TlNbF8 in Amm2
functional: evGW0@r²SCAN
onset of strong absorption (10 per μm): 6.618 eV
reflectance at 589 nm: 5.322 %
refractive index at 589 nm: 1.600
extinction coefficient at 589 nm: 0.000
refractive index at 193 nm: 1.867
extinction coefficient at 193 nm: 0.133

orthorhombic InS in Pnnm, orthorhombic
functional: r²SCANh
onset of strong absorption (10 per μm): 2.823 eV
reflectance at 589 nm: 24.84 %
refractive index at 589 nm: 2.987
refractive index at 193 nm: 2.003
extinction coefficient at 193 nm: 2.019

Ti3Ni3GeSi2 in Imm2, on the lattice of Ti3Pt3GeSi2
functional: DFT-HSE06
onset of strong absorption (10 per μm): 1.482 eV
reflectance at 589 nm: 55.16 %
refractive index at 589 nm: 5.091
extinction coefficient at 589 nm: 2.883
refractive index at 193 nm: 1.186
extinction coefficient at 193 nm: 2.309

orthorhombic As2TeO6 in Cmce, orthorhombic
functional: revM11
onset of strong absorption (10 per μm): 7.578 eV
reflectance at 589 nm: 7.951 %
refractive index at 589 nm: 1.786
extinction coefficient at 589 nm: 0.000
refractive index at 193 nm: 1.977
extinction coefficient at 193 nm: 0.000

rhombohedral ordered Mg0.8Zn0.2S in R-3m, rhombohedral, constrained to the Mg4ZnSe5 lattice
functional: DFT-PBEsol
onset of strong absorption (10 per μm): 3.056 eV
reflectance at 589 nm: 24.04 %
refractive index at 589 nm: 2.924
extinction coefficient at 589 nm: 0.017
refractive index at 193 nm: 2.251
extinction coefficient at 193 nm: 1.705

chalcostibite CuSbS2 in Pnma
functional: M06-SX
onset of strong absorption (10 per μm): 2.609 eV
reflectance at 589 nm: 33.48 %
refractive index at 589 nm: 3.747
extinction coefficient at 589 nm: 0.006
refractive index at 193 nm: 2.232
extinction coefficient at 193 nm: 1.796

tetragonal CaZrNb2O8 in I-4m2, tetragonal, [110]–[001] shear strain: +1.5%
functional: DFT-r2SCAN
onset of strong absorption (10 per μm): 4.718 eV
reflectance at 589 nm: 13.55 %
refractive index at 589 nm: 2.165
extinction coefficient at 589 nm: 0.000
refractive index at 193 nm: 2.532
extinction coefficient at 193 nm: 1.057

cubic CaH2 in Fm-3m, cubic
functional: B3PW91
onset of strong absorption (10 per μm): 4.831 eV
reflectance at 589 nm: 9.254 %
refractive index at 589 nm: 1.874
extinction coefficient at 589 nm: 0.000
refractive index at 193 nm: 1.595
extinction coefficient at 193 nm: 1.481

zircon-type ScVO4, -3.6% uniaxial deformation along [001]
functional: DFT-PBEsol
onset of strong absorption (10 per μm): 3.626 eV
reflectance at 589 nm: 19.16 %
refractive index at 589 nm: 2.557
extinction coefficient at 589 nm: 0.000
refractive index at 193 nm: 2.576
extinction coefficient at 193 nm: 1.701

orthorhombic perovskite CdTiO3 in Pnma, orthorhombic, uniaxially strained by +1.6% along [001], zero transverse strain
functional: GW (G0W0 from PBE)
onset of strong absorption (10 per μm): 3.859 eV
reflectance at 589 nm: 18.09 %
refractive index at 589 nm: 2.480
extinction coefficient at 589 nm: 0.000
refractive index at 193 nm: 1.970
extinction coefficient at 193 nm: 1.181

LaBiIn2O6 in Pmn21
functional: DFT-r2SCAN
onset of strong absorption (10 per μm): 3.839 eV
reflectance at 589 nm: 16.27 %
refractive index at 589 nm: 2.352
extinction coefficient at 589 nm: 0.000
refractive index at 193 nm: 2.254
extinction coefficient at 193 nm: 1.391

orthorhombic CrSi2 in Fddd, orthorhombic, [010]–[100] shear strain: +3.38%
functional: DFT-HSE06
onset of strong absorption (10 per μm): 1.426 eV
reflectance at 589 nm: 41.78 %
refractive index at 589 nm: 4.466
extinction coefficient at 589 nm: 0.896
refractive index at 193 nm: 3.289
extinction coefficient at 193 nm: 3.549
lab value: CrSi2 (P6222): refractive index 5.697 (at 13776 nm, polycrystalline film)

tetragonal ZnTe in P4_2/mnm, tetragonal, [110]–[001] shear strain: +1.5%
functional: DFT-r2SCAN
onset of strong absorption (10 per μm): 2.928 eV
reflectance at 589 nm: 27.52 %
refractive index at 589 nm: 3.203
extinction coefficient at 589 nm: 0.114
refractive index at 193 nm: 1.619
extinction coefficient at 193 nm: 2.468
lab value: unstrained ZnTe (cubic, point group -43m, F-43m): refractive index 3.01 (single crystal, at 616 nm)

orthorhombic Sc2MnTeO8 in Cmmm, orthorhombic, (010)-layered antiferromagnetic order
functional: DFT-r2SCAN
onset of strong absorption (10 per μm): 2.989 eV
reflectance at 589 nm: 19.61 %
refractive index at 589 nm: 2.581
extinction coefficient at 589 nm: 0.139
refractive index at 193 nm: 2.167
extinction coefficient at 193 nm: 1.148

tetragonal ordered BaZr0.5Ti0.5O3 in P4/mmm, tetragonal
functional: DD-r²SCANH
onset of strong absorption (10 per μm): 4.753 eV
reflectance at 589 nm: 13.59 %
refractive index at 589 nm: 2.168
extinction coefficient at 589 nm: 0.000
refractive index at 193 nm: 2.059
extinction coefficient at 193 nm: 0.699

trigonal LaBiAl2O6 in P-3m1, trigonal
functional: DFT-PBEsol
onset of strong absorption (10 per μm): 3.767 eV
reflectance at 589 nm: 16.28 %
refractive index at 589 nm: 2.353
extinction coefficient at 589 nm: 0.000
refractive index at 193 nm: 2.290
extinction coefficient at 193 nm: 0.938